First-principles data

A (11-20)-oriented surface of TiNbC (titanium niobium carbide) in R3m (7.7 Å film) was studied in optPBE-vdW, where its average DOS within approximately ±0.2 eV of the Fermi level equals 0.965 states/eV per atom.

A neutral V_Zr center (3-fold site) in Zr3C2Sn in P63/mmc (36-atom cell) was studied in SG4, where its average DOS within approximately ±0.4 eV of the Fermi level equals 0.287 states/eV per atom.